Ta at the C position in 3C-SiC (No. 216) (1×10²⁰ cm⁻³ defects in the +1 charge state, Ta displaced from the lattice site on relaxation, without phonon–carrier scattering) was studied in HSE06 (partly with r2SCAN force constants) + T-matrix and Boltzmann transport (remark: the same calculation in r2SCAN missed its lab check on dopants that give free carriers; the defect's scattering is probably a little low; from a small supercell, whose images affect the defect strongly), where its mean phonon-defect scattering rate from the force-constant change alone (2 THz) equals 0.33 ns⁻¹, its mean phonon-defect scattering rate from the force-constant change alone (3 THz) equals 2.0 ns⁻¹, its mean phonon-defect scattering rate from the force-constant change alone (4 THz) equals 8.0 ns⁻¹, its mean phonon-defect scattering rate from the force-constant change alone (6 THz) equals 130 ns⁻¹, its mean phonon-defect scattering rate from the force-constant change alone (8 THz) equals 220 ns⁻¹ and its mean phonon-defect scattering rate from the force-constant change alone (12 THz) equals 140 ns⁻¹.